Simulation summary

Q: What does r2SCAN+D3(BJ) give for YInO3 in Pnma (-0.8% biaxial strain in the (010) plane)?
A: The lowest optical phonon at the zone centre (negative if imaginary) is 56.46 cm⁻¹, the mean electronic relative permittivity is 4.198 and the long-wavelength refractive index (mean over directions) is 2.049.

Q: What does PBEsol give for Cu2AgSbTe4 in I-42m, #121 (+1.5% biaxial strain in the (110) plane, other dimensions held)?
A: The lowest optical phonon at the zone centre (negative if imaginary) is 42.56 cm⁻¹.